Simulation summary

compound & symmetry & case & method & remark & result \\
\hline
Ge(SiH₃)₂(OH)-SiH₃ + H₂O₂ reaction in water (Ge–Si bond oxidation, cluster model of SiGe) & - & stepwise oxidation mechanism, 3 additional explicit waters, etchant concentration 1 mol/L & ωB97M-V/C-PCM//B3LYP-D4 & this method missed its lab check; no saddle was found, so a constrained structure stands in for it & free energy of the third transition state (Ge-Si bond breaking) with respect to the isolated reactants at 25 °C 53.2 kJ mol⁻¹ \\
polar o-Hf₀.₅Zr₀.₅O₂ co-doped with cation-site La (3.12%) and anion-site H (1.56%) & - & stress-free, Zr₁₆Hf₁₅LaO₆₃H SQS supercell, one configuration & HSE06 on r2SCAN+rVV10 geometries & not checked against measurements & calculated band-gap energy (counting any defect levels) 5.63 eV \\
C-type Y₂O₃ & - & Cu atom occupying an Y lattice site, charge 0, spin 1, on the Y site with 6 O at a mean 2.28 Å, about S6 symmetry, nucleus: Cu with 6 O at 2.13 Å, part of the defect and with the most spin & HSE06 & transition-metal guests' couplings missed their lab check; much of the isotropic part may be the PAW potential's error; the orbital term is left out, and may be large & isotropic ⁶³Cu HFCC -310 MHz \\
wurtzite-type ZnO containing La at 8.33% of cation sites and charge-balancing cation vacancies at 4.17% of cation sites & - & stress-free, one Zn₄₂La₄O₄₈ SQS, homogeneous ferroelectric reversal along the path through the layered-hexagonal nonpolar reference & LDA & not checked against measurements & barrier height for polarization switching 130.0 meV per formula unit; reaction energy of polarization switching, E_final − E_initial, without dopant rearrangement 18.0 meV per formula unit; ½ΔP on switching, c-axis component 90.3 μC/cm² \\
amorphous mixed oxide of indium, gallium and zinc in the atomic proportions 5:1:3 & - & O atom (bonded to 2 In and 1 Ga; 3.39 Å from the defect) at an O vacancy with one H 2.5 Å away (charge -1; as H on metal; the missing O was bonded to 3 In and 1 Zn; the metals nearest to the vacant site are In at 1.6 Å, In at 1.8 Å, Zn at 2.7 Å, In at 2.7 Å and In at 3.3 Å) & HSE06 on r2SCAN geometries & such values missed their lab check; a learned potential made the glass; metals trap two of the electrons, and in HSE06 such forms are almost never as stable as charge +1 & ¹⁷O quadrupolar coupling constant C_Q 4.58 MHz \\
bare W(110) & - & surface W atom (bonded to 10 W, and to Cl and W of the adsorbate; 0.1 Å above the adsorbate-free surface's top heavy atom) beside reacted WOCl4 (split into ClOW (on W) and 3 × Cl (on W)), coverage 0.88 per nm² & RPBE ΔSCF on r2SCAN+rVV10 geometries & its lab check passed, but had no case like this; other products may be lower & EB(W 4f7/2) (EF = 0, calibrated to one experimental line) 31.42 eV; ΔEB(W 4f7/2) relative to the substrate line 0.03 eV \\
hydroxylated α-Al₂O₃(1-102) with terminal and bridging OH densities of 4.1 and 4.1 nm⁻² respectively & - & ordered monolayer of the aminosilane C22H49NSi (O-H* + R-SiMe2(NMe2) → O-SiMe2R* + HNMe2, R = octadecyl), 2.05 molecules/nm², 1 per cell & rev-vdW-DF2 & this kind of calculation missed its lab check; such tilts were far too large & tail tilt angle θ from the surface normal 68 degrees \\
a free-standing (010) film of 6 cation layers cut from non-polar orthorhombic (Pbcn) Hf0.5Zr0.5O2 & - & indexed on a 4.9 × 5.7 × 5.2 Å cell, Hf and Zr in alternate planes, with 1 H2O taken up on each face per 26 Å² cell & HSE06 on r2SCAN+rVV10 geometries & the same calculation in r2SCAN+rVV10 missed its lab check; the bare film is only metastable; it may have no barrier to the lower form; only metastable & [E(slab + n H₂O) − E(bare slab) − n E(H₂O)]/n -1.164 eV \\
wurtzite AlN & - & Ge–Ge complex (Ge_Al–Ge_Al), charge -1, spin 1/2, about Cs symmetry, nucleus: Al with 4 N at 1.85 to 1.89 Å, 5.0 Å from the atom with the most spin & HSE06 & this charge is never the stable one; the isotropic part lacks core polarization & a_iso(²⁷Al) 13.4 MHz; ²⁷Al anisotropic hyperfine constant b (A∥ = a + 2b) 0.73 MHz \\
hexafluoroacetylacetone (enol) adsorbed on hydroxylated bixbyite In2O3(111), with 3.4 bridging OH per nm² & - & molecular adsorbate, areal density 0.56 nm⁻² & r2SCAN+rVV10 & at best metastable, as a reacted form is lower in r2SCAN+rVV10 & shortest C-In bond length between adsorbate and surface 2.46 Å; shortest O-In bond length between adsorbate and surface 2.32 Å; shortest C-O bond length between adsorbate and surface 1.42 Å; O-H(surf)···F hydrogen bond length (shortest, H···F) 2.11 Å; largest change in C-C bond length on adsorption 0.145 Å; largest Δd(C-O) on adsorption 0.097 Å \\
boron diffusing along a symmetric Σ3 (112)[1-10] tilt boundary in FCC iridium & - & - & PBEsol & the same calculation in r2SCAN missed its lab check & sum of migration energy along [1-10] and any defect formation energy 1.19 eV; sum of migration energy along [11-1] and any defect formation energy 3.91 eV; activation energy in the easiest direction minus the bulk value -1.31 eV; lowest grain-boundary diffusion activation energy relative to bulk, including the segregation energy -3.04 eV \\
PtAl₂ & Fm-3m, #225 & Rh atom occupying an Al lattice site, rich limits from the elemental reference phases or the onset of spontaneous vacancy formation, neglecting secondary compound phases & RPBE on r2SCAN geometries & not checked against measurements & defect formation energy of dissolved Rh, Pt-rich chemical potentials, bulk Rh reference -0.13 eV; defect formation energy of dissolved Rh, Al-rich chemical potentials, bulk Rh reference 1.19 eV \\